{"formula": "Pt6InGe", "sg": "P4/mmm", "xc": "r²SCAN", "platinum 5d density of states at the Fermi energy per eV per platinum atom": 0.64, "indium 5s density of states at the Fermi energy per eV per indium atom": 0.073, "indium 5p density of states at the Fermi energy per eV per indium atom": 0.012, "germanium 4s density of states at the Fermi energy per eV per germanium atom": 0.001, "germanium 4p density of states at the Fermi energy per eV per germanium atom": 0.021}
{"formula": "Cs2Pb2TeSe2", "sg": "C2/m", "xc": "HSE06", "computed minimum vertical gap between the valence and conduction bands [eV]": 0.78, "computed band-gap energy (incl. SOC) [eV]": 0.57, "computed SOC-corrected minimum direct gap [eV]": 0.57}
{"formula": "K2Hg3Ge2Te8", "sg": "C2", "xc": "r²SCAN+rVV10", "volume per atom [A^3/atom]": 35.5}
{"formula": "LaO", "sg": "I-43m", "xc": "r²SCAN+rVV10", "La-site V_zz [×10²¹ V/m²]": -37.7, "η_Q(La)": 0.00, "modulus of the lanthanum nuclear quadrupole coupling e²Qq/h [MHz]": 188, "frequency of the uppermost La NQR line [MHz]": 40.2, "O-site V_zz [×10²¹ V/m²]": -2.04, "η_Q(O)": 0.00}
{"formula": "AgSb2TeS3", "sg": "R-3m", "xc": "r²SCAN+rVV10", "avg. Bader charge (Ag) [e]": 0.42, "avg. Bader charge (Sb) [e]": 1.17, "avg. Bader charge (Te) [e]": -0.27, "avg. Bader charge (S) [e]": -0.83}
{"formula": "Na3RuH7", "sg": "P42/mnm", "xc": "HSE06", "computed band-gap energy [eV]": 4.00}
{"formula": "C10H14CuIS2", "sg": "C2/m", "xc": "r²SCAN+rVV10 shifted to the HSE06 gap", "refractive index at 589 nm in a direction 28° from the a axis": 1.78, "n(589 nm) at 45° from c": 1.89, "index of refraction for b-polarized light (589 nm)": 1.97}
{"formula": "YVMnSi2", "sg": "I-4m2", "xc": "r²SCAN", "avg. Bader charge (Y) [e]": 1.67, "avg. Bader charge (V) [e]": 0.79, "avg. Bader charge (Mn) [e]": 0.13, "avg. Bader charge (Si) [e]": -1.29}